Calculated properties

Compound & Symmetry & System & Functional & D(E) averaged from about 0.2 eV below to about 0.2 eV above EF [states/eV per atom] \\
\hline
ZrSiSe4 & #115 & at a pressure of 2 GPa & PBEsol & 0.185 \\